Calculated properties

anatase TiO2 with 1 Y for Ti and 1 Sb for Ti in 16 formula units, lowest arrangement found, stress-free, space group C2, the ideal anatase cell's axes a ≤ b by PBEsol on r2SCAN+rVV10 geometries (remark: not checked against measurements) => mean Y Born charge Z* parallel to a 4.30 e, average Born dynamical charge of Y along b 4.30 e, average Born effective charge of Y along the c axis 4.34 e, mean O Born charge Z* parallel to a -3.05 e, average Born dynamical charge of O along b -3.05 e, average Born effective charge of O along the c axis -2.67 e